Simulation summary

r²SCAN gives interstitial O next to interstitial O in HfZrO4 in Pc (polar orthorhombic phase, Hf and Zr in alternate (001) planes, charge 0, at a 3-fold site of O, C1 symmetry, local vibrational mode: the 2nd highest of 2, mainly a stretch of O-O) (remark: its lab check passed, but had no case like this; the structure may be metastable in r2SCAN) a change in harmonic vibrational wavenumber when oxygen-18 replaces both oxygen-16 atoms of the defect of -21.8 cm⁻¹ and a harmonic mode shift Δν upon ¹⁸O labeling of one ¹⁶O site 1.46 Å away from the defect O of -28.5 cm⁻¹. r²SCAN gives the B-As pair (BGa–AsN) in GaN (charge 0, Cs symmetry, local vibrational mode: the 2nd highest of 5) (remark: may lie within the host's longitudinal optical band) a change in harmonic wavenumber when the defect's boron-11 atom is replaced by boron-10 of 14.0 cm⁻¹ and a change in harmonic vibrational frequency upon ¹⁵N labeling of one ¹⁴N located 1.65 Å from the B of the defect of -3.7 cm⁻¹. r²SCAN gives the vacancy-Mg pair (VC–MgSi) in 4H-SiC in P6_3mc, No. 186 (4H polytype, charge -2, Cs symmetry, local vibrational mode: the 2nd highest of 3, mostly of atoms other than the defect's Mg, in a phonon gap) (remark: its lab check passed, but had no case like this) a Δω_harm (²⁴Mg → ²⁶Mg at the defect Mg) of -1.3 cm⁻¹. r²SCAN gives a vacancy of Ge next to interstitial H in α-quartz GeO2 in P3121 (charge -3, C1 symmetry, local vibrational mode: the 2nd highest of 3, a bend or wag of H across its bond to O) a harmonic wavenumber shift Δν for ¹⁸O-for-¹⁶O substitution at one oxygen atom 1.05 Å from the defect's hydrogen of -1.9 cm⁻¹.